Simulation summary

| crystal | space group | case | functional | result |
|---|---|---|---|---|
| (104) tetragonal Cu$_5$Co$_3$ surface | P4/mmm | - | DFT (r2SCAN) | surface energy 1.88 J/m2 |
| (010) orthorhombic Cr$_3$Ti$_2$HfGe$_3$ surface | Pnma | - | DFT (r2SCAN) | work function 4.10 eV |
| Ni2Pd3 | I4/mmm | - | r2SCAN+Gutzwiller | Gutzwiller mass enhancement m*/m 1.39; single-component local moment m$_{rms}$ of the most magnetic site within the Gutzwiller approximation (GA) 1.21 μB |
| (10$\bar{1}$1) rhombohedral Ag$_2$TlIO$_6$ surface | R$\bar{3}$ | - | r2SCAN+rVV10 | surface energy 0.91 J/m2 |
| Co2Pt8Be7Ga3 | Pmmm | - | PBEsol, Reuss's bound at 300 K | bulk modulus in the Reuss approximation at 300 K calculated with the PBEsol functional 208.7 GPa |
| BaAg2MnO6 | Pnma | - | DFT (r2SCAN) | formation energy from the elements -1.26 eV per atom |
| orthorhombic Mo$_2$Nb$_2$BaK$_3$O$_{12}$ | Fdd2 | double counting: following, bands: pbesol, kelvin: 600 | PBEsol+DMFT at 600 K | relative DMFT spectral weight of the magnetic ions at the poorer gap edge (taken as 0 for no gap or a gap set by a wide band) 0.00 % |
| ZrRu2O7 | Pnna | - | r2SCAN+rVV10 | formation energy from the elements -1.82 eV per atom |
| Li4AgNiO3 | P4/mmm | - | DFT (r2SCAN) | average volume per atom 10.3 Å³ per atom |
| ZrV2O5 | P21/c | - | hybrid DFT (HSE06) | magnetization M 0.00 μB per atom |
| tetragonal TlMnAs | P4/nmm | - | DFT (r2SCAN) | ρ$_{calc}$ 7.52 g/cm^3; energy above the convex hull of competing phases -11 meV per atom; cohesion energy 3.04 eV per atom; density of states at the Fermi level 0.09 per eV per atom |
| Mg4In2O6(O2) | P21/c | - | DFT (r2SCAN) | magnetization M 0.00 μB per atom |
| orthorhombic GaFe$_3$O$_6$ | Pna2$_1$ | - | r2SCAN+U | ρ$_{calc}$ 5.22 g/cm^3; energy above the convex hull of competing phases 15 meV per atom |
| SrFe6Sb | P-1 | - | DFT (r2SCAN) | ρ$_{calc}$ 6.30 g/cm^3; energy above the convex hull of competing phases 62 meV per atom; cohesion energy 4.27 eV per atom; density of states at the Fermi level 0.56 per eV per atom |
| (101) orthorhombic Co$_2$FeB surface | Pnma | - | DFT (r2SCAN) | work function 4.33 eV |
| monoclinic Th$_3$ScP$_2$O$_3$N | P2$_1$/m | - | hybrid DFT (HSE06) | calculated smallest direct gap 1.18 eV |
| Cs2PbCdO4 | I-4 | - | DFT (r2SCAN) | magnetization M 0.00 μB per atom |
| Cd2Sb2O7 | P21 | - | hybrid DFT (HSE06) | calculated band-gap energy 1.39 eV |
| SbPSe4 | C2/m | - | r2SCAN+rVV10 | formation energy from the elements -0.13 eV per atom |
| tetragonal Nb$_3$C$_3$Sb | P4/mmm | - | DFT (r2SCAN) | ρ$_{calc}$ 7.37 g/cm^3; energy above the convex hull of competing phases 32 meV per atom; cohesion energy 6.90 eV per atom; density of states at the Fermi level 0.35 per eV per atom |
| monoclinic SnIn$_2$O$_5$ | Cc | - | r2SCAN+rVV10 | ρ$_{calc}$ 7.05 g/cm^3; energy above the convex hull of competing phases 49 meV per atom; cohesion energy 4.75 eV per atom |
| rhombohedral Ta$_3$YN$_6$ | R3 | - | DFT (r2SCAN) | average volume per atom 12.2 Å³ per atom |
| orthorhombic Cd$_3$CuO$_4$ | Pmma | - | r2SCAN+U | magnetization M 0.00 μB per atom |
| BiSnCl5 | P21 | - | r2SCAN+rVV10 | ρ$_{calc}$ 4.27 g/cm^3; energy above the convex hull of competing phases 37 meV per atom; cohesion energy 2.98 eV per atom |
| orthorhombic SnFeLaO$_5$ | P2$_1$2$_1$2$_1$ | - | r2SCAN+U+rVV10 | formation energy from the elements -2.46 eV per atom |
| C15 Ru$_2$La | - | - | DFT (r2SCAN) | formation energy from the elements -0.10 eV per atom |
| TiRuS3 | Pm | - | r2SCAN+rVV10 | magnetization M 0.00 μB per atom |
| (10$\bar{1}$4) rhombohedral CoMn$_3$Ta$_2$ surface | R$\bar{3}$m | - | DFT (r2SCAN) | surface energy 2.77 J/m2 |
| monoclinic ordered MnGa$_{0.5}$Al$_{0.5}$As$_2$O$_8$ | C2 | - | hybrid DFT (HSE06) | K$_{HSE06}$ 20 GPa; shear modulus of elasticity 23 GPa; Young's modulus E from the HSE06 hybrid functional 50 GPa; Poisson ratio ν of the polycrystalline aggregate 0.078 |
| (113) tetragonal PdFe$_3$Ba$_2$As$_4$ surface | P4$_2$/mcm | - | DFT (r2SCAN) | surface energy 0.65 J/m2 |
| MoPt3P5 | Pnma | - | r2SCAN+rVV10 | magnetization M 0.00 μB per atom |
| monoclinic ScSiBi$_4$ | C2/m | - | r2SCAN+rVV10 | formation energy from the elements -0.18 eV per atom |